Calculated properties

ordered LaMg1.5Cd2.5 [Amm2] by PBEsol (remark: doubtful: the cell and its end members may not have kept one structure) -> formation energy referenced to the I4/mmm phases of LaCd4 and LaMg4 -30.59 meV per atom